Simulation summary

Calculations on Cl diffusion along the coincidence interface of Mo(110) with Si-terminated 3C-SiC(111) (6:5 coincidence cell, rotation angle 19.5°, SiC strained by 2.3% and 0.2%) with RPBE (remark: the same calculation in r2SCAN missed its lab check; an idealized interface) yield an E_m of the substitutional Cl–Mo vacancy pair along [1̄11] of 2.47 eV, an energy barrier for Cl interstitial or interstitialcy migration along [1̄11] of 1.38 eV and an energy barrier for Cl interstitial or interstitialcy migration along [11̄2] of 1.82 eV.